Compound  Symmetry  Functional  Mass per unit volume [g/cm³]  Energy above the convex hull of competing phases [meV per atom]
CrO4V  Pmn21  r2SCAN+U  4.65  44